Simulation summary

Ti2CrTa3C6 [P-1], Si substituting for C (next to 2 Cr, 3 Ta and 1 Ti), 1 in 12; DFT (PBEsol); lattice constant a: 3.119 Å; lattice constant b: 5.360 Å; lattice constant c: 8.082 Å; mean distance from the doped site to its 6 nearest neighbours: 2.361 Å; change in volume per atom: 4.022 %
ZrTa2N [P4/nmm], C substitutional on N (CN), on 1 of 8 sublattice sites; DFT (r2SCAN); lattice constant a: 3.326 Å; lattice constant c: 11.19 Å; mean distance from the doped site to its 6 nearest neighbours: 2.288 Å; change in volume per atom: 0.449 %
palmierite-type Sr3V2O8, Br substitutional on O (Br(O)) (2-fold site), on 1 of 16 sublattice sites; DFT (r2SCAN); lattice constant a: 5.681 Å; lattice constant c: 20.73 Å; change in volume per atom: 5.675 %
PdPtSn [P-62m], Al substituting for Sn (next to 6 Pd and 3 Pt), 1 in 9; DFT (r2SCAN); lattice constant a: 7.116 Å; lattice constant c: 3.543 Å; mean distance from the doped site to its 9 nearest neighbours: 2.655 Å; change in volume per atom: -0.642 %